PbFCl-type yttrium sulfide fluoride, F interstitial, under the most favorable growth conditions for the defect by r²SCAN with HSE06 band edges → formation energy with Fermi level at valence band top (charge +1) 1.49 eV, formation energy with Fermi level at valence band top (charge 0) 3.58 eV, formation energy with Fermi level at valence band top (charge -1) 5.18 eV
K3ErSi3O8(OH)2 (Pnma), substitutional F on the O site, 4c site (0.3, 0.25, 0.84), most favorable growth conditions for this defect by r²SCAN with HSE06 band edges → formation energy with Fermi level at valence band top (charge +1) -2.18 eV, formation energy with Fermi level at valence band top (charge -1) 8.22 eV
α-zinc metaphosphate (C2/c), substitutional F on the O site, at (0.15, 0.26, 0.19), Wyckoff 8f, defect E_form minimized over allowed chemical potentials by r²SCAN with HSE06 band edges → formation energy with Fermi level at valence band top (charge +1) -2.94 eV, formation energy with Fermi level at valence band top (charge 0) 2.40 eV, formation energy with Fermi level at valence band top (charge -1) 6.75 eV
half-Heusler niobium iron antimonide, substitutional Ge on the Sb site, under the most favorable growth conditions for the defect by r²SCAN with HSE06 band edges → formation energy with Fermi level at valence band top (charge 0) 1.24 eV, formation energy with Fermi level at valence band top (charge -1) 1.24 eV
AgGaTeSe (Cc), Te on the Se site, under the most favorable growth conditions for the defect by r²SCAN+rVV10 with HSE06 band edges → formation energy with Fermi level at valence band top (charge +2) 0.92 eV, formation energy with Fermi level at valence band top (charge +1) 0.37 eV, formation energy with Fermi level at valence band top (charge 0) 0.03 eV
LaYTe3 (Cmcm), I on Te's site, site 4c at 0 0.91 0.25, in the growth that favours it most by r²SCAN+rVV10 with HSE06 band edges → formation energy with Fermi level at valence band top (charge +1) -0.53 eV, formation energy with Fermi level at valence band top (charge 0) 0.02 eV
Al11O15N (P1), substitutional F on the O site, lattice site 1a (0.5 1.0 0.25), growth environment most favourable for its incorporation by r²SCAN with HSE06 band edges (remark: further charges may be stable) → formation energy with Fermi level at valence band top (charge +1) -3.25 eV, formation energy with Fermi level at valence band top (charge -1) 8.24 eV
ordered Hg0.25Cd0.75Te (I-42m), Cd on the Hg site, under the most favorable growth conditions for the defect by r²SCAN+rVV10 with HSE06 band edges → formation energy with Fermi level at valence band top (charge 0) -0.02 eV